Simulation summary

1. amorphous Zr2Al2O7, one H2 molecule: r²SCAN+rVV10 (remark: not checked against measurements; a learned potential made the glass; for the intact gas, which may also react with the glass; in some cells one of the path's saddles is unconfirmed, so the barrier may be too low, or a lower path may be missing, or the gas reacts beyond the saddle, or the gas only turns or shifts at the saddle) energy barrier for permeation from the gas phase to the highest saddle point on the most favourable path through the glass, median across 5 simulation cells 2.25 eV, permeation activation energy E_P including zero-point energy (highest point of the easiest path across the glass, gas-phase reference, 5-cell median) 2.46 eV, activation energy for diffusion, from the most stable site to the top of the easiest path through the glass (median of 5 cells) 2.05 eV, E_diff incl. ZPE (top of easiest path through the glass vs. lowest site, median of 5 cells) 2.07 eV
2. amorphous As2Se3, one HF molecule, at one cell's bottleneck, centred 2.19 Å from the nearest atom of the undisturbed glass, closest contact H to Se 2.60 Å: rev-vdW-DF2 on r²SCAN+rVV10 geometries (remark: not checked against measurements; a learned potential made the glass; the gas only turns or shifts at the saddle; a lower path may be missing) E_a for permeation (highest transition state on the easiest route through the glass vs. the free gas) 0.06 eV, energy barrier for diffusion along the easiest path through the glass (highest point minus lowest-energy site) 0.57 eV
3. vitreous GeS2, one H2O molecule, at one cell's bottleneck, in a ring of 9 Ge and 9 S atoms, centred 2.72 Å from the nearest atom of the undisturbed glass, closest contact H to S 2.31 Å: rev-vdW-DF2 on r²SCAN+rVV10 geometries (remark: not checked against measurements; a learned potential made the glass; a lower path may be missing) E_a for permeation (highest transition state on the easiest route through the glass vs. the free gas) -0.13 eV, energy barrier for diffusion along the easiest path through the glass (highest point minus lowest-energy site) 0.34 eV
4. vitreous TiSi2O6, one Cl2 molecule, at one cell's bottleneck, in a ring of 1 Ti, 5 Si and 6 O atoms, centred 1.86 Å from the nearest atom of the undisturbed glass, closest contact Cl to O 2.69 Å: PBE0-D3(BJ) on r²SCAN+rVV10 geometries (remark: not checked against measurements; a learned potential made the glass; for the intact gas, which may also react with the glass) E_a for permeation (highest transition state on the easiest route through the glass vs. the free gas) 2.01 eV, energy barrier for diffusion along the easiest path through the glass (highest point minus lowest-energy site) 2.38 eV
5. amorphous ZrSiO4, one H2O molecule, at one cell's bottleneck, in a ring of 2 Zr, 4 Si and 6 O atoms, centred 2.05 Å from the nearest atom of the undisturbed glass, closest contact H to O 1.90 Å: r²SCAN+rVV10 (remark: not checked against measurements; a learned potential made the glass; bonds of the glass change; for the intact gas, which may also react with the glass; one of the path's saddles is unconfirmed, so the barrier may be too low; a lower path may be missing) E_a for permeation (highest transition state on the easiest route through the glass vs. the free gas) 0.29 eV, energy barrier for diffusion along the easiest path through the glass (highest point minus lowest-energy site) 1.44 eV, zero-point energy (ZPE) correction to the energy barrier for permeation 0.12 eV
6. vitreous Ta3N5, one Ar atom, at one cell's bottleneck, in a ring of 5 Ta and 5 N atoms, centred 0.77 Å from the nearest atom of the undisturbed glass, closest contact Ar to N 2.65 Å: r²SCAN+rVV10 (remark: not checked against measurements; a learned potential made the glass; bonds of the glass change; a lower path may be missing) E_a for permeation (highest transition state on the easiest route through the glass vs. the free gas) 6.64 eV, energy barrier for diffusion along the easiest path through the glass (highest point minus lowest-energy site) 5.24 eV, zero-point energy (ZPE) correction to the energy barrier for permeation 0.03 eV
7. vitreous MgSiO3, one He atom, at one cell's bottleneck, in a ring of 2 Mg, 3 Si and 5 O atoms, centred 1.75 Å from the nearest atom of the undisturbed glass, closest contact He to O 2.10 Å: r²SCAN on r²SCAN+rVV10 geometries (remark: not checked against measurements; a learned potential made the glass) E_a for permeation (highest transition state on the easiest route through the glass vs. the free gas) 1.16 eV, energy barrier for diffusion along the easiest path through the glass (highest point minus lowest-energy site) 1.01 eV
8. amorphous Na2Si2O5, one triplet O2 molecule: PBE0-D3(BJ) on r²SCAN+rVV10 geometries (remark: not checked against measurements; a learned potential made the glass; the search can miss sites where the gas takes an electron or reacts; in some cells a lower path may be missing, or one of the path's saddles is unconfirmed, so the barrier may be too low) energy barrier for permeation from the gas phase to the highest saddle point on the most favourable path through the glass, median across 5 simulation cells 1.57 eV, activation energy for diffusion, from the most stable site to the top of the easiest path through the glass (median of 5 cells) 1.42 eV
9. non-crystalline SiOₓ of composition x = 1.5 (Si44O66 cell), one triplet O2 molecule, at one cell's bottleneck, in a ring of 7 Si and 7 O atoms, centred 2.32 Å from the nearest atom of the undisturbed glass, closest contact O to O 2.50 Å: PBE0-D3(BJ) on r²SCAN+rVV10 geometries (remark: not checked against measurements; the glass is a bond-switching model; the search can miss sites where the gas takes an electron or reacts) E_a for permeation (highest transition state on the easiest route through the glass vs. the free gas) 0.79 eV, energy barrier for diffusion along the easiest path through the glass (highest point minus lowest-energy site) 0.99 eV
10. vitreous TiO2, one N2 molecule, at one cell's bottleneck, in a ring of 5 Ti and 5 O atoms, centred 1.59 Å from the nearest atom of the undisturbed glass, closest contact N to O 2.25 Å: PBE0-D3(BJ) on r²SCAN+rVV10 geometries (remark: not checked against measurements; a learned potential made the glass; bonds of the glass change) E_a for permeation (highest transition state on the easiest route through the glass vs. the free gas) 3.41 eV, energy barrier for diffusion along the easiest path through the glass (highest point minus lowest-energy site) 3.10 eV
11. vitreous SnO2, one triplet O2 molecule, at one cell's bottleneck, in a ring of 5 Sn and 5 O atoms, centred 1.64 Å from the nearest atom of the undisturbed glass, closest contact O to O 2.04 Å: r²SCAN on r²SCAN+rVV10 geometries (remark: not checked against measurements; a learned potential made the glass; the search can miss sites where the gas takes an electron or reacts; the gas is partly an ion, which semilocal DFT favours; some of the gas's spin passes to the glass; a lower path may be missing) E_a for permeation (highest transition state on the easiest route through the glass vs. the free gas) 4.05 eV, energy barrier for diffusion along the easiest path through the glass (highest point minus lowest-energy site) 2.71 eV
12. vitreous Nb2O5, one N2 molecule, at one cell's bottleneck, in a ring of 6 Nb and 6 O atoms, centred 1.72 Å from the nearest atom of the undisturbed glass, closest contact N to O 2.41 Å: PBE0-D3(BJ) on r²SCAN+rVV10 geometries (remark: not checked against measurements; a learned potential made the glass) E_a for permeation (highest transition state on the easiest route through the glass vs. the free gas) 1.84 eV, energy barrier for diffusion along the easiest path through the glass (highest point minus lowest-energy site) 1.82 eV
13. amorphous Sc2O3, one He atom, at one cell's bottleneck, in a ring of 3 Sc and 3 O atoms, centred 1.82 Å from the nearest atom of the undisturbed glass, closest contact He to Sc 1.92 Å: PBE0-D3(BJ) on r²SCAN+rVV10 geometries (remark: not checked against measurements; a learned potential made the glass) E_a for permeation (highest transition state on the easiest route through the glass vs. the free gas) 1.68 eV, energy barrier for diffusion along the easiest path through the glass (highest point minus lowest-energy site) 1.45 eV
14. amorphous Ta2O5, one triplet O2 molecule, at one cell's bottleneck, in a ring of 6 Ta and 6 O atoms, centred 1.72 Å from the nearest atom of the undisturbed glass, closest contact O to O 2.51 Å: rev-vdW-DF2 on r²SCAN+rVV10 geometries (remark: not checked against measurements; a learned potential made the glass; the search can miss sites where the gas takes an electron or reacts) E_a for permeation (highest transition state on the easiest route through the glass vs. the free gas) 0.91 eV, energy barrier for diffusion along the easiest path through the glass (highest point minus lowest-energy site) 0.93 eV
15. vitreous LaAlO3, one H2O molecule: r²SCAN+rVV10 (remark: not checked against measurements; a learned potential made the glass; for the intact gas, which may also react with the glass; may be too low, as a cell with no path isn't counted; in some cells the gas reacts beyond the saddle, or one of the path's saddles is unconfirmed, so the barrier may be too low, or a lower path may be missing) barrier to permeation (highest point of the easiest path through the glass, relative to the free gas, median from one cell) 1.53 eV, barrier to permeation with zero-point energy (highest point of the easiest path through the glass, relative to the free gas, median from one cell) 1.63 eV, barrier to diffusion (highest point of the easiest path through the glass, relative to the lowest site, median from one cell) 2.66 eV, barrier to diffusion with zero-point energy (highest point of the easiest path through the glass, relative to the lowest site, median from one cell) 2.66 eV
16. amorphous Y2Si2O7, one N2 molecule, at one cell's bottleneck, in a ring of 3 Y, 2 Si and 5 O atoms, centred 1.74 Å from the nearest atom of the undisturbed glass, closest contact N to O 2.27 Å: r²SCAN on r²SCAN+rVV10 geometries (remark: not checked against measurements; a learned potential made the glass; bonds of the glass change; a lower path may be missing) E_a for permeation (highest transition state on the easiest route through the glass vs. the free gas) 3.01 eV, energy barrier for diffusion along the easiest path through the glass (highest point minus lowest-energy site) 2.40 eV
17. amorphous hydrogenated silicon carbide (a-SiC:H) containing 42 at.% hydrogen (Si40C44H60 model), one NO molecule, at the migration bottleneck of one glass model, centred 1.84 Å from the nearest atom before gas insertion, tightest contact 1.84 Å from guest N to host H: r²SCAN on r²SCAN+rVV10 geometries (remark: not checked against measurements; the glass is a bond-switching model; the search can miss sites where the gas takes an electron or reacts; for the intact gas, which may also react with the glass) E_a for permeation (highest transition state on the easiest route through the glass vs. the free gas) 1.59 eV, energy barrier for diffusion along the easiest path through the glass (highest point minus lowest-energy site) 1.72 eV
18. boron-doped amorphous silica (4 B per 15 Si, Si30B8O72 supercell), one HF molecule, at one cell's bottleneck, in a ring of 6 Si, 2 B and 8 O atoms, centred 2.03 Å from the nearest atom of the undisturbed glass, closest contact H to O 1.54 Å: r²SCAN+rVV10 (remark: not checked against measurements; the glass is a bond-switching model) E_a for permeation (highest transition state on the easiest route through the glass vs. the free gas) 0.09 eV, energy barrier for diffusion along the easiest path through the glass (highest point minus lowest-energy site) 0.65 eV, zero-point energy (ZPE) correction to the energy barrier for permeation 0.09 eV
19. vitreous La2Si2O7, one N2 molecule, at the migration bottleneck of one glass model, centred 1.74 Å from the nearest atom before gas insertion, tightest contact 2.43 Å from guest N to host O: rev-vdW-DF2 on r²SCAN+rVV10 geometries (remark: not checked against measurements; a learned potential made the glass; bonds of the glass change; what the saddle joins is unconfirmed; a lower path may be missing; the top is approximate, as no saddle converged) E_a for permeation (highest transition state on the easiest route through the glass vs. the free gas) 2.50 eV, energy barrier for diffusion along the easiest path through the glass (highest point minus lowest-energy site) 2.63 eV
20. vitreous Y2O3, one Ar atom: rev-vdW-DF2 on r²SCAN+rVV10 geometries (remark: not checked against measurements; a learned potential made the glass; in some cells a lower path may be missing, or the gas only turns or shifts at the saddle, or the barrier is only a lower bound for its path, or one of the path's saddles is unconfirmed, so the barrier may be too low, or what the saddle joins is unconfirmed, or the top is approximate, as no saddle converged) energy barrier for permeation from the gas phase to the highest saddle point on the most favourable path through the glass, median across 5 simulation cells 3.90 eV, activation energy for diffusion, from the most stable site to the top of the easiest path through the glass (median of 5 cells) 2.65 eV
21. vitreous GeSe2, one Ne atom, at one cell's bottleneck, in a ring of 10 Ge and 10 Se atoms, centred 2.53 Å from the nearest atom of the undisturbed glass, closest contact Ne to Se 2.77 Å: r²SCAN+rVV10 (remark: not checked against measurements; a learned potential made the glass; the top is approximate, as no saddle converged) E_a for permeation (highest transition state on the easiest route through the glass vs. the free gas) 0.35 eV, energy barrier for diffusion along the easiest path through the glass (highest point minus lowest-energy site) 0.49 eV, zero-point energy (ZPE) correction to the energy barrier for permeation 0.02 eV
22. vitreous GeO2, one Ar atom, at one cell's bottleneck, in a ring of 8 Ge and 8 O atoms, centred 2.09 Å from the nearest atom of the undisturbed glass, closest contact Ar to O 2.60 Å: r²SCAN on r²SCAN+rVV10 geometries (remark: not checked against measurements; a learned potential made the glass) E_a for permeation (highest transition state on the easiest route through the glass vs. the free gas) 1.18 eV, energy barrier for diffusion along the easiest path through the glass (highest point minus lowest-energy site) 1.26 eV
23. amorphous hydrogenated silicon-rich nitride (SiN:H) with 13 atomic percent hydrogen (simulation cell Si52N56H16), one Ar atom, at one cell's bottleneck, in a ring of 6 Si and 4 N atoms, centred 1.83 Å from the nearest atom of the undisturbed glass, closest contact Ar to N 2.42 Å: rev-vdW-DF2 on r²SCAN+rVV10 geometries (remark: not checked against measurements; the glass is a bond-switching model) E_a for permeation (highest transition state on the easiest route through the glass vs. the free gas) 4.74 eV, energy barrier for diffusion along the easiest path through the glass (highest point minus lowest-energy site) 4.80 eV
24. vitreous HfAl2O5, one N2 molecule, at one cell's bottleneck, in a ring of 3 Al, 2 Hf and 5 O atoms, centred 1.62 Å from the nearest atom of the undisturbed glass, closest contact N to O 2.20 Å: rev-vdW-DF2 on r²SCAN+rVV10 geometries (remark: not checked against measurements; a learned potential made the glass; bonds of the glass change; for the intact gas, which may also react with the glass) E_a for permeation (highest transition state on the easiest route through the glass vs. the free gas) 4.57 eV, energy barrier for diffusion along the easiest path through the glass (highest point minus lowest-energy site) 3.68 eV
25. vitreous Hf2Si2O5N2, one H2 molecule, at the migration bottleneck of one glass model, centred 1.77 Å from the nearest atom before gas insertion, tightest contact 1.83 Å from guest H to host O: rev-vdW-DF2 on r²SCAN+rVV10 geometries (remark: not checked against measurements; a learned potential made the glass; bonds of the glass change; what the saddle joins is unconfirmed; the barrier is only a lower bound for its path) E_a for permeation (highest transition state on the easiest route through the glass vs. the free gas) 1.56 eV, energy barrier for diffusion along the easiest path through the glass (highest point minus lowest-energy site) 1.49 eV
26. non-crystalline SiOₓ of composition x = 1.75 (Si40O70 cell), one triplet O2 molecule, at one cell's bottleneck, in a ring of 7 Si and 6 O atoms, centred 2.34 Å from the nearest atom of the undisturbed glass, closest contact O to O 2.63 Å: rev-vdW-DF2 on r²SCAN+rVV10 geometries (remark: not checked against measurements; the glass is a bond-switching model; the search can miss sites where the gas takes an electron or reacts) E_a for permeation (highest transition state on the easiest route through the glass vs. the free gas) 0.34 eV, energy barrier for diffusion along the easiest path through the glass (highest point minus lowest-energy site) 0.57 eV
27. vitreous GeSe, one N2 molecule, at one cell's bottleneck, in a ring of 9 Ge and 6 Se atoms, centred 2.09 Å from the nearest atom of the undisturbed glass, closest contact N to Ge 2.50 Å: PBE0-D3(BJ) on r²SCAN+rVV10 geometries (remark: not checked against measurements; a learned potential made the glass; a lower path may be missing; the top is approximate, as no saddle converged) E_a for permeation (highest transition state on the easiest route through the glass vs. the free gas) 1.86 eV, energy barrier for diffusion along the easiest path through the glass (highest point minus lowest-energy site) 1.61 eV
28. OSG (SiCOH) with one methyl group per Si atom (modeled as Si22C22O33H66), one Kr atom: r²SCAN on r²SCAN+rVV10 geometries (remark: not checked against measurements; the glass is a bond-switching model; in some cells the gas only turns or shifts at the saddle, or the top is approximate, as no saddle converged, or what the saddle joins is unconfirmed, or the barrier is only a lower bound for its path, or one of the path's saddles is unconfirmed, so the barrier may be too low) energy barrier for permeation from the gas phase to the highest saddle point on the most favourable path through the glass, median across 5 simulation cells 0.58 eV, activation energy for diffusion, from the most stable site to the top of the easiest path through the glass (median of 5 cells) 0.59 eV